When Zr₃NbC₄ in R3̄m is calculated with DFT (PBEsol), the theoretical band gap is 0.0 eV.
When Ni₃Cd₃AlAs in Pmm2 (at a pressure of 2.5 GPa) is calculated with DFT (PBE), the volume is 16 Å³ per atom.